Simulation summary

At the r²SCAN+D4 level, H<sub>2</sub>SO<sub>4</sub> (C2/c) shows a ΔH<sub>f</sub> of -1.22 eV/atom. Experiment gives H2SO4 (phase not stated) a formation enthalpy of -193.1 kcal/mol, or -1.196 eV/atom (from rhombic sulfur and gaseous elements). According to DFT-r2SCAN, NbBa<sub>2</sub>SbO<sub>6</sub> (R3) has a ΔH<sub>f</sub> of -2.68 eV/atom. At the DFT-HSE06 level, GaZnBS<sub>4</sub> (I-4) shows a ΔH<sub>f</sub> of -0.70 eV/atom. According to DFT-r2SCAN, PbSb (Pm-3m) has a ΔH<sub>f</sub> of 0.15 eV/atom. At the DFT-r2SCAN level, stannite CoCu<sub>2</sub>SiS<sub>4</sub> shows a ΔH<sub>f</sub> of -0.56 eV/atom. According to DFT-r2SCAN, RbScSn2O6 (C2/m) has a ΔH<sub>f</sub> of -2.35 eV/atom. At the r²SCAN+D4 level, HgCuSeBr (Pmma) shows a ΔH<sub>f</sub> of -0.34 eV/atom. At the r²SCAN+rVV10 level, TiNF (Imma) shows a ΔH<sub>f</sub> of -2.40 eV/atom. At the DFT-r2SCAN level, LaB2C4 (C2/c) shows a ΔH<sub>f</sub> of -0.34 eV/atom. At the r²SCAN+rVV10 level, SnCu<sub>2</sub>PbTe<sub>3</sub> (Pnma) shows a ΔH<sub>f</sub> of -0.15 eV/atom. According to DFT-r2SCAN, WOBr3 (C2/m) (no spin) has a ΔH<sub>f</sub> of -1.09 eV/atom. Measurements on WOBr3 (phase not stated) find a formation enthalpy of -527 kJ/mol (single crystal). At the r²SCAN+rVV10 level, NaBeAs2 (P4/nmm) shows a ΔH<sub>f</sub> of -0.32 eV/atom. At the vdW-DF3-opt2 level, LiNaS (P2<sub>1</sub>3) shows a ΔH<sub>f</sub> of -1.23 eV/atom. At the DFT-r2SCAN level, Cd<sub>2</sub>Au<sub>2</sub>La (I4/mmm) shows a ΔH<sub>f</sub> of -0.61 eV/atom. At the r²SCAN+rVV10 level, SnCaRb<sub>2</sub>F<sub>6</sub> (Fm-3m) shows a ΔH<sub>f</sub> of -3.15 eV/atom. At the DFT-PBE level, Os<sub>2</sub>TaTi (Fm-3m) shows a ΔH<sub>f</sub> of -0.48 eV/atom. According to DFT-r2SCAN, CaLiP (Pnma) has a ΔH<sub>f</sub> of -1.20 eV/atom. According to r²SCAN+rVV10, Cu<sub>3</sub>Li<sub>2</sub>KAs<sub>2</sub> (R-3m) has a ΔH<sub>f</sub> of -0.39 eV/atom. At the DFT-r2SCAN level, Tl<sub>2</sub>Au (I4/mcm) shows a ΔH<sub>f</sub> of -0.04 eV/atom. According to r²SCAN+rVV10, O3-ScNaO<sub>2</sub> has a ΔH<sub>f</sub> of -3.16 eV/atom. According to DFT-r2SCAN, RhRu<sub>2</sub>YB<sub>2</sub> (Cmmm) has a ΔH<sub>f</sub> of -0.62 eV/atom. According to r²SCAN+rVV10, BiTlSeF<sub>2</sub> (P3m1) has a ΔH<sub>f</sub> of -1.59 eV/atom. At the r²SCAN+rVV10 level, BiTl (Pm-3m) shows a ΔH<sub>f</sub> of 0.10 eV/atom. According to DFT-r2SCAN, BiSn<sub>2</sub>K<sub>2</sub>As (Pmn2<sub>1</sub>) has a ΔH<sub>f</sub> of -0.41 eV/atom.